{"compound": "D011 Al₃Ni", "system": "Sn atom occupying a Ni lattice site, 1 of 8 replaced", "method": "AM05", "D(E) averaged from about 0.4 eV below to about 0.4 eV above EF [states/eV per atom]": 0.275}
{"compound": "GaV₂C MAX phase", "system": "Fe atom occupying a Ga lattice site, 1 of 8 replaced", "method": "r2SCAN+rVV10", "D(E) averaged from about 0.4 eV below to about 0.4 eV above EF [states/eV per atom]": 0.529, "near-EF spin polarization [%]": 1.41, "total spin magnetic moment of the cell [μB]": 2.25, "largest atomic spin magnetic moment [μB]": 3.036}
{"compound": "PtRh₃La₂P₄", "space_group": "C222", "system": "neutral interstitial C, 30-site supercell", "method": "vdW-DF2", "D(E) averaged from about 0.4 eV below to about 0.4 eV above EF [states/eV per atom]": 0.409}
{"compound": "ZnPt₉Ti₂", "space_group": "P4/mmm", "system": "neutral vacancy on the Pt sublattice (site 1 of 4), 24-site supercell", "method": "HSE06", "D(E) averaged from about 0.4 eV below to about 0.4 eV above EF [states/eV per atom]": 0.441}
{"compound": "La2Pt2Ge3", "space_group": "P21/m", "system": "Si substituting for Ge (3-fold site), 1 in 12", "method": "HSE06", "D(E) averaged from about 0.4 eV below to about 0.4 eV above EF [states/eV per atom]": 0.291}
{"compound": "AlHf₃C₂ MAX phase", "system": "neutral vacancy on the Hf sublattice (6-fold site), 36-site supercell", "method": "HSE06", "D(E) averaged from about 0.4 eV below to about 0.4 eV above EF [states/eV per atom]": 0.195}
{"compound": "Al₃In₃N₂As₄", "space_group": "P3m1", "system": "neutral vacancy on the In sublattice (next to 3 N), 36-site supercell", "method": "HSEsol", "D(E) averaged from about 0.4 eV below to about 0.4 eV above EF [states/eV per atom]": 0.271}
{"compound": "MnTe₂", "space_group": "Cmcm", "system": "Cr atom occupying a Mn lattice site, 1 of 8 replaced", "method": "HSE06", "D(E) averaged from about 0.4 eV below to about 0.4 eV above EF [states/eV per atom]": 0.259, "near-EF spin polarization [%]": -3.13, "total spin magnetic moment of the cell [μB]": 0.392, "largest atomic spin magnetic moment [μB]": 4.080}
{"compound": "PdNb₅Se₈", "space_group": "Pm", "system": "distant dopant pair", "method": "optPBE-vdW", "D(E) averaged from about 0.4 eV below to about 0.4 eV above EF [states/eV per atom]": 0.443}
{"compound": "Ga₃V₅", "space_group": "I4̄m2", "system": "neutral interstitial H, 32-site supercell", "method": "rMS-RPBEl", "D(E) averaged from about 0.4 eV below to about 0.4 eV above EF [states/eV per atom]": 0.668}
{"compound": "Ni₈Co₄Fe₃Mn", "space_group": "Pmm2", "system": "Al atom occupying a Ni lattice site (site 6 of 8), dopant: Al, 6.25%", "method": "r²SCAN", "D(E) averaged from about 0.4 eV below to about 0.4 eV above EF [states/eV per atom]": 0.598, "near-EF spin polarization [%]": -49.20, "total spin magnetic moment of the cell [μB]": 48.06, "largest atomic spin magnetic moment [μB]": 3.604}
{"compound": "SnTaTi₂", "space_group": "P4₂/mmc", "method": "HISS", "D(E) averaged from about 0.4 eV below to about 0.4 eV above EF [states/eV per atom]": 1.003}
{"compound": "In₂PtSc", "space_group": "C2/m", "system": "neutral Pt antisite on the In site (4-fold site), 32-site supercell", "method": "PBEsol", "D(E) averaged from about 0.4 eV below to about 0.4 eV above EF [states/eV per atom]": 0.549}
{"compound": "Sc₂C", "space_group": "P3̄m1", "system": "vanadium atom occupying a Sc lattice site, 1 of 18 replaced", "method": "PBEsol", "D(E) averaged from about 0.4 eV below to about 0.4 eV above EF [states/eV per atom]": 0.883}
{"compound": "AlHfSr₂O₆", "space_group": "Fm3̄m", "system": "neutral vacancy on the Hf sublattice, 40-site supercell", "method": "PBEsol", "D(E) averaged from about 0.4 eV below to about 0.4 eV above EF [states/eV per atom]": 0.815}
{"compound": "Sn₃In₃Cu₄Sb₂", "space_group": "Cm", "method": "r²SCAN", "D(E) averaged from about 0.4 eV below to about 0.4 eV above EF [states/eV per atom]": 0.349}